Bi₂O₂ICl (space group P4mm); r2SCAN+rVV10; conduction-band effective mass: 0.39 m₀
C₈H₈O₃S (space group P2₁/c); r2SCAN+rVV10; conduction-band effective mass: 7.00 m₀
Cs₃GeTe₃ (space group C2/c); r2SCAN+rVV10; conduction-band effective mass: 0.73 m₀
Cd₂MgSe₂S (space group Cmc2₁); r2SCAN+rVV10; conduction-band effective mass: 0.18 m₀
BeSrNaF₅ (space group C2/c); r2SCAN meta-GGA; conduction-band effective mass: 0.58 m₀
ThAuCsSe₃ (space group Cmcm); r2SCAN+rVV10; conduction-band effective mass: 1.10 m₀
Co₅Ca₆O₁₅ (space group C2); r2SCAN+U; conduction-band effective mass: 32.00 m₀
PuTl₂NaF₆ (space group C2/m); r2SCAN meta-GGA; conduction-band effective mass: 0.53 m₀
Pm₂TlLiS₄ (space group Cmcm); r2SCAN+rVV10; conduction-band effective mass: 0.67 m₀
WLuO₄Cl (space group C2/m); r2SCAN meta-GGA; conduction-band effective mass: 1.40 m₀
NiC2N2H4S4 (space group P21/c); r2SCAN+rVV10; conduction-band effective mass: 5.30 m₀
BiAlPd₂Zr₂ (space group I4̄2d); r2SCAN meta-GGA; conduction-band effective mass: 0.63 m₀
Rb3SrNi2F9 (space group P-3m1); r2SCAN+U; conduction-band effective mass: 22.00 m₀
NbTaO₅ (space group P2₁/c); r2SCAN meta-GGA; conduction-band effective mass: 0.96 m₀
PaCrBi₂O₆ (space group P1); r2SCAN+U; conduction-band effective mass: 3.70 m₀
Mn₂O₅P (space group C2/c); r2SCAN+U; conduction-band effective mass: 4.10 m₀
PdHgKF₆ (space group C2); r2SCAN meta-GGA; conduction-band effective mass: 25.00 m₀
K2TlCrCl6 (space group P21/c); r2SCAN+U+rVV10; conduction-band effective mass: 30.00 m₀
W₂YLiO₈ (space group P2/c); r2SCAN meta-GGA; conduction-band effective mass: 5.20 m₀
PbNb(PO4)2 (space group C2/m); r2SCAN meta-GGA; conduction-band effective mass: 5.80 m₀
PuScLi₂O₆ (space group R3); r2SCAN meta-GGA; conduction-band effective mass: 12.00 m₀
Al₃CuAs₂Se₂ (space group P4̄m2); r2SCAN meta-GGA; conduction-band effective mass: 0.44 m₀
LuAsP₄ (space group P2₁/m); r2SCAN meta-GGA; conduction-band effective mass: 0.43 m₀
C₆H₂₄B₂CrN₂ (space group C2/c); r2SCAN+rVV10; conduction-band effective mass: 9.50 m₀